Simulation summary

DFT-r2SCAN predicts that tetragonal Co4Pd5 in I4/mmm, no. 139 has a crystallographic density Dx of 10.66 g/cm3, a decomposition energy ΔEd (compound minus competing phases) of 40 meV/atom, a cohesive energy per atom of 4.36 eV per atom and a total DOS at the Fermi energy of 0.72 per eV per atom.
DFT-r2SCAN gives orthorhombic Cs3KEu4Mo8O32 in F222, no. 22 a crystallographic density Dx of 4.97 g/cm3, a decomposition energy ΔEd (compound minus competing phases) of 6 meV/atom and a cohesive energy per atom of 5.56 eV per atom.
r2SCAN+rVV10 gives monoclinic SmSb3Se6 in P2_1/m, no. 11 a crystallographic density Dx of 6.13 g/cm3 and a decomposition energy ΔEd (compound minus competing phases) of 46 meV/atom.
DFT-r2SCAN gives monoclinic Y5PdSe4 in C2/m, no. 12 a crystallographic density Dx of 5.94 g/cm3, a decomposition energy ΔEd (compound minus competing phases) of 16 meV/atom, a cohesive energy per atom of 5.28 eV per atom and a total DOS at the Fermi energy of 0.50 per eV per atom.
r2SCAN+rVV10 predicts that orthorhombic Ti5Sn3 in Pnma, no. 62 (non-spin-polarized) has a crystallographic density Dx of 6.53 g/cm3, a cohesive energy per atom of 4.77 eV per atom and a total DOS at the Fermi energy of 0.793 per eV per atom.
DFT-PBEsol gives trigonal NiCu2 in P-3m1, no. 164 a crystallographic density Dx of 9.42 g/cm3, a decomposition energy ΔEd (compound minus competing phases) of 1 meV/atom and a total DOS at the Fermi energy of 0.62 per eV per atom.
r2SCAN+rVV10 predicts that monoclinic HgCN2 in P2_1/c, no. 14 has a crystallographic density Dx of 6.63 g/cm3, a decomposition energy ΔEd (compound minus competing phases) of 437 meV/atom and a cohesive energy per atom of 4.09 eV per atom.
DFT-r2SCAN predicts that triclinic KMo2SbO8 in P-1, no. 2 has a crystallographic density Dx of 4.29 g/cm3, a decomposition energy ΔEd (compound minus competing phases) of -4 meV/atom and a cohesive energy per atom of 5.15 eV per atom.
DFT-r2SCAN predicts that orthorhombic Y2CuO4 in Cmce, no. 64 has a crystallographic density Dx of 5.80 g/cm3, a decomposition energy ΔEd (compound minus competing phases) of 19 meV/atom and a cohesive energy per atom of 6.32 eV per atom.
DFT-r2SCAN predicts that Zn4InGaO7 in P63/mmc has a crystallographic density Dx of 6.06 g/cm3, a decomposition energy ΔEd (compound minus competing phases) of 13 meV/atom and a cohesive energy per atom of 4.15 eV per atom.
DFT-r2SCAN predicts that hexagonal Gd6FeSb2 in P-62m, no. 189 has a crystallographic density Dx of 8.15 g/cm3, a decomposition energy ΔEd (compound minus competing phases) of -11 meV/atom, a cohesive energy per atom of 4.45 eV per atom and a total DOS at the Fermi energy of 0.69 per eV per atom.
r2SCAN+U gives monoclinic Ni8CrRh15O32 in Cm, no. 8 a crystallographic density Dx of 6.97 g/cm3 and a decomposition energy ΔEd (compound minus competing phases) of 47 meV/atom.
r2SCAN+rVV10 gives tetragonal RbRu2S2 in I4/mmm, no. 139 a crystallographic density Dx of 5.86 g/cm3, a decomposition energy ΔEd (compound minus competing phases) of 19 meV/atom, a cohesive energy per atom of 4.76 eV per atom and a total DOS at the Fermi energy of 0.26 per eV per atom.
DFT-r2SCAN gives hexagonal Ta2CAs in P6_3/mmc, no. 194 a crystallographic density Dx of 13.12 g/cm3, a decomposition energy ΔEd (compound minus competing phases) of -1 meV/atom, a cohesive energy per atom of 7.27 eV per atom and a total DOS at the Fermi energy of 0.28 per eV per atom.
DFT (LDA) gives Sc3HfSi8 in Pmm2 a crystallographic density Dx of 4.74 g/cm3, a decomposition energy ΔEd (compound minus competing phases) of 3 meV/atom and a total DOS at the Fermi energy of 0.31 per eV per atom.
DFT-r2SCAN gives RePt2 in Immm a crystallographic density Dx of 21.49 g/cm3, a decomposition energy ΔEd (compound minus competing phases) of 50 meV/atom, a cohesive energy per atom of 6.41 eV per atom and a total DOS at the Fermi energy of 0.59 per eV per atom.